Calculated properties

r2SCAN meta-GGA run on K3NpO4(OH)2·2H2O (space group P21/c, no. 14), (010) facet, H-terminated, with KO beneath finished: calculated electronic band gap of the surface = 1.81 eV